DFT results

two-atom system of uncharged Br and Rh in free space, lowest electronic state found, spin-unrestricted | scalar-relativistic r2SCAN (remark: spin-contaminated, so the true ground state's may differ) | N↑ − N↓ at 0.3 Å separation: 0.00
an isolated pair of neutral B and Lu atoms, lowest electronic state found, spin-unrestricted | scalar-relativistic r2SCAN (remark: spin-contaminated, so the true ground state's may differ) | N↑ − N↓ at 2 Å separation: 2
two-atom system of uncharged Sc and Te in free space, lowest electronic state found, spin-unrestricted | scalar-relativistic PBE0 (remark: unlike r2SCAN's) | N↑ − N↓ at 1.5 Å separation: 1
two-atom system of uncharged Sc and W in free space, lowest electronic state found, spin-unrestricted | scalar-relativistic Hartree-Fock (remark: unlike r2SCAN's) | N↑ − N↓ at 1.4 Å separation: 3 | N↑ − N↓ at 1.5 Å separation: 3 | N↑ − N↓ at 1.6 Å separation: 3
an isolated pair of neutral Na and Sb atoms, lowest electronic state found, spin-unrestricted | scalar-relativistic r2SCAN | N↑ − N↓ at 1.8 Å separation: 2 | N↑ − N↓ at 2 Å separation: 2 | N↑ − N↓ at 2.2 Å separation: 2 | N↑ − N↓ at 2.4 Å separation: 2 | N↑ − N↓ at 2.6 Å separation: 2
two-atom system of uncharged Mn and Zn in free space, lowest electronic state found, spin-unrestricted | scalar-relativistic r2SCAN | N↑ − N↓ at 2.4 Å separation: 5 | N↑ − N↓ at 2.6 Å separation: 5 | N↑ − N↓ at 2.8 Å separation: 5
two-atom system of uncharged Nb and In in free space, lowest electronic state found, spin-unrestricted | scalar-relativistic MP2 (remark: less sure, as one determinant describes the pair poorly; unlike r2SCAN's) | N↑ − N↓ at 1.8 Å separation: 6
two-atom system of uncharged Zn and Cd in free space, lowest electronic state found, spin-unrestricted | scalar-relativistic r2SCAN | N↑ − N↓ at 1.4 Å separation: 2 | N↑ − N↓ at 1.5 Å separation: 0.00 | N↑ − N↓ at 1.6 Å separation: 0.00 | N↑ − N↓ at 1.8 Å separation: 0.00 | N↑ − N↓ at 2 Å separation: 0.00 | N↑ − N↓ at 2.2 Å separation: 0.00
two-atom system of uncharged Al and Ti in free space, lowest electronic state found, spin-unrestricted | scalar-relativistic r2SCAN | N↑ − N↓ at 0.15 Å separation: 3 | N↑ − N↓ at 0.2 Å separation: 3 | N↑ − N↓ at 0.25 Å separation: 3 | N↑ − N↓ at 0.3 Å separation: 3 | N↑ − N↓ at 0.35 Å separation: 1 | N↑ − N↓ at 0.4 Å separation: 1
an isolated pair of neutral Cu and Ba atoms, lowest electronic state found, spin-unrestricted | scalar-relativistic PBE0 (remark: unlike r2SCAN's) | N↑ − N↓ at 0.7 Å separation: 1
two-atom system of uncharged F and Hf in free space, lowest electronic state found, spin-unrestricted | scalar-relativistic r2SCAN | N↑ − N↓ at 1.2 Å separation: 1 | N↑ − N↓ at 1.3 Å separation: 1 | N↑ − N↓ at 1.4 Å separation: 1 | N↑ − N↓ at 1.5 Å separation: 1 | N↑ − N↓ at 1.6 Å separation: 1
an isolated pair of neutral Ti and Y atoms, lowest electronic state found, spin-unrestricted | scalar-relativistic r2SCAN | N↑ − N↓ at 0.25 Å separation: 1 | N↑ − N↓ at 0.3 Å separation: 3 | N↑ − N↓ at 0.35 Å separation: 3 | N↑ − N↓ at 0.4 Å separation: 3 | N↑ − N↓ at 0.45 Å separation: 3 | N↑ − N↓ at 0.5 Å separation: 1